First-principles data

According to HSE06@PBE, ordered CdS$_{0.5}$Se$_{0.5}$ in #156 (+2.25% biaxial strain in the (0001) plane) has a calculated smallest direct gap of 1.632 eV.
At the PBE+D3(BJ) level, SnZrSe$_{4}$ in #164 (+2.4% biaxial strain in the (0001) plane, other dimensions held) shows a mean distance to the nearest neighbour of 2.726 Å, a shortest distance from Se to its first shell of neighbours of 2.712 Å and a longest distance from Se to its first shell of neighbours of 2.740 Å.
At the PET-OMAD-S (machine-learned potential) level, AlSc4InN6 in C2/m shows a shear modulus (Hill average) of 130.9 GPa, a Young's modulus (Hill average) of 324.2 GPa, a Poisson's ratio (Hill average) of 0.238, a longitudinal speed of sound in a polycrystal of 8.619 km/s, a transverse speed of sound in a polycrystal of 5.051 km/s and an elastic Debye temperature of 751.0 K.
According to LDA, Sn4GePb7 in Cm has a calculated band gap of 0.0 eV.
According to PET-OMAD-S (machine-learned potential), Al$_{10}$TiNb in #148 (remark: without LO-TO splitting) has a top optical phonon of 360 cm-1.
According to PBEsol, PdNiGe2 in Pmn21 (+1% uniaxial strain along [100], other dimensions held) has a density of states within about 0.2 eV of the Fermi level of 0.267 states/eV per atom, an energy relative to the unstrained cell of 0.638 meV/atom and a uniaxial stress, positive in tension of 1.622 GPa.
At the MACE-MPA-0 (machine-learned potential) level, Al$_{4}$NAs$_{2}$Sb in #160 shows an elastic constant C11 of 35.05 GPa, an elastic constant C12 of 98.24 GPa, an elastic constant C13 of 64.43 GPa, an elastic constant C33 of 141.1 GPa and an elastic constant C44 of 24.95 GPa.
According to MACE-MPA-0 (machine-learned potential), CoPtPdMn in #99 (remark: doubtful: it relaxed to a cell whose proportions differ from the given one's by over 8%) has an elastic constant C44 of 92.07 GPa, a Poisson's ratio (Hill average) of 0.327, a longitudinal speed of sound in a polycrystal of 4.362 km/s, a transverse speed of sound in a polycrystal of 2.214 km/s and an elastic Debye temperature of 306.2 K.